Simulation summary

| Formula | Space group | System | Theory | Remark | Result |
|---|---|---|---|---|---|
| rhombohedral Si31Cl | R3m | - | B3PW91 | doubtful: the moment doesn't fit the electron count, so bands are partly filled on this k-mesh | calculated gap between filled and empty levels 0.000 eV; largest spin moment on one atom 0.055 μB |
| trigonal Mg3Nb6O11 | P-3m1 | Sr_Mg defect (4-fold site), 1 in 6 | DFT (LDA) | - | calculated gap between filled and empty levels 0.104 eV |